First-principles data

amorphous Ga-Zn oxide (Ga:Zn = 1:2), Ga atom (bonded to 5 O; 3.71 Å from the defect) at interstitial H (charge -1; as a hydroxyl; nearest metals Zn at 2.5 Å, Ga at 2.5 Å, Zn at 2.6 Å, Ga at 2.7 Å and Zn at 2.8 Å) / HSE06 on r²SCAN geometries (remark: such values missed their lab check; a learned potential made the glass; it may ionize in a larger cell; metals trap two of the electrons, and in HSE06 such forms are almost never as stable as charge +1; the sign means little, as η is near 1) / nuclear quadrupole coupling constant C_Q of ⁷¹Ga 30.0 MHz
amorphous Ga2O3, Ga atom (bonded to 4 O at 1.82 to 1.88 Å), defect-free, quenched sample 8 / r²SCAN with semicore states (remark: such values missed their lab check; a learned potential made the glass) / nuclear quadrupole coupling constant C_Q of ⁷¹Ga 13.2 MHz
amorphous indium gallium oxide with an atomic In:Ga ratio of 1:5, Ga atom (bonded to 4 O; to 5 O without the defect; 2.44 Å from the defect) at an O vacancy (charge +2; the missing O was bonded to 1 In and 2 Ga; nearest metals Ga at 2.2 Å, Ga at 2.4 Å, Ga at 2.8 Å, Ga at 2.8 Å and In at 2.9 Å) / HSE06 on r²SCAN geometries (remark: such values missed their lab check; a learned potential made the glass) / nuclear quadrupole coupling constant C_Q of ⁷¹Ga -16.6 MHz
amorphous In-Ga-Zn oxide (In:Ga:Zn = 1:2:1), Ga atom (bonded to 4 O; to 5 O without the defect; 2.49 Å from the defect) at an O vacancy (charge 0; the missing O was bonded to 2 In, 1 Ga and 1 Zn; nearest metals Zn at 1.7 Å, In at 2.1 Å, In at 2.1 Å, Ga at 2.5 Å and In at 3.3 Å) / LAK on r²SCAN geometries (remark: such values missed their lab check; a learned potential made the glass) / nuclear quadrupole coupling constant C_Q of ⁷¹Ga 11.9 MHz
amorphous In-Ga-Zn oxide (In:Ga:Zn = 4:1:1), Ga atom (bonded to 4 O; 3.96 Å from the defect) at an O vacancy (charge 0; the missing O was bonded to 3 In; nearest metals In at 1.5 Å, In at 2.3 Å, In at 2.8 Å, In at 3.8 Å and In at 3.9 Å) / HSE06 on r²SCAN geometries (remark: such values missed their lab check; a learned potential made the glass; includes a lasting rearrangement of the glass) / nuclear quadrupole coupling constant C_Q of ⁷¹Ga -17.2 MHz
amorphous In-Ga-Zn-O (In:Ga:Zn = 1:4:1), Ga atom (bonded to 4 O; 3.22 Å from the defect) at interstitial H (charge +1; as a hydroxyl; nearest metals Ga at 2.3 Å, In at 2.8 Å, Ga at 3.0 Å, Zn at 3.1 Å and Ga at 3.2 Å) / r²SCAN (remark: such values missed their lab check; a learned potential made the glass; includes a lasting rearrangement of the glass) / nuclear quadrupole coupling constant C_Q of ⁷¹Ga 8.9 MHz / electric-field-gradient (EFG) asymmetry η 0.47
amorphous gallium zinc oxide with an atomic Ga:Zn ratio of 5:1, Ga atom (bonded to 4 O at 1.83 to 1.88 Å), defect-free, quenched sample 3 / r²SCAN with semicore states (remark: such values missed their lab check; a learned potential made the glass) / nuclear quadrupole coupling constant C_Q of ⁷¹Ga 12.7 MHz
amorphous In-Ga oxide (In:Ga = 1:2), Ga atom (bonded to 5 O; 2.54 Å from the defect) at an O vacancy (charge +2; the missing O was bonded to 2 In and 1 Ga; nearest metals Ga at 2.2 Å, In at 2.5 Å, Ga at 2.5 Å, In at 2.9 Å and In at 3.5 Å) / HSE06 on r²SCAN geometries (remark: such values missed their lab check; a learned potential made the glass) / nuclear quadrupole coupling constant C_Q of ⁷¹Ga -21.4 MHz
amorphous Ga-Zn oxide (Ga:Zn = 2:1), Ga atom (bonded to 5 O at 1.86 to 2.09 Å), defect-free, quenched sample 3 / r²SCAN with semicore states (remark: such values missed their lab check; a learned potential made the glass) / nuclear quadrupole coupling constant C_Q of ⁷¹Ga -12.4 MHz
amorphous In-Ga-Zn-O (In:Ga:Zn = 2:3:1), Ga atom (neighbours O at 1.85, 1.87, 2.11 and 2.16 Å; H at 1.60 Å; nearest metal Ga at 3.30 Å; 1.6 Å from the defect) at an O vacancy holding one H (charge +1; as H on metal; the missing O was bonded to 2 In and 2 Ga; nearest metals Ga at 1.9 Å, Ga at 2.4 Å, In at 2.4 Å, In at 2.8 Å and In at 3.4 Å) / r²SCAN (remark: such values missed their lab check; a learned potential made the glass) / nuclear quadrupole coupling constant C_Q of ⁷¹Ga -26.3 MHz / electric-field-gradient (EFG) asymmetry η 0.81
amorphous In-Ga-Zn-O (In:Ga:Zn = 3:1:1), Ga atom (with a share of the trapped electrons; neighbours O at 1.91, 1.91 and 2.01 Å; nearest metal In at 2.86 Å; 1.44 Å from the defect) at an O vacancy with one H 2.9 Å away (charge -1; as H on metal; the missing O was bonded to 2 In, 1 Ga and 1 Zn; the metals nearest to the vacant site are Ga at 1.4 Å, In at 2.0 Å, In at 2.2 Å, Zn at 2.4 Å and Ga at 3.2 Å) / r²SCAN (remark: such values missed their lab check; a learned potential made the glass; the structure isn't a minimum in HSE06; it may ionize in a larger cell; metals trap two of the electrons, and in HSE06 such forms are almost never as stable as charge +1) / nuclear quadrupole coupling constant C_Q of ⁷¹Ga -24.3 MHz / electric-field-gradient (EFG) asymmetry η 0.70
amorphous In-Ga-Zn oxide (In:Ga:Zn = 3:2:1), Ga atom (bonded to 4 O; 2.99 Å from the defect) at interstitial H (charge -1; as H on metal; nearest metals Zn at 1.7 Å, In at 2.0 Å, Ga at 3.0 Å, In at 3.3 Å and Zn at 3.4 Å) / HSE06 on r²SCAN geometries (remark: such values missed their lab check; a learned potential made the glass; usually not the lowest form at this charge; includes a lasting rearrangement of the glass) / nuclear quadrupole coupling constant C_Q of ⁷¹Ga 28.2 MHz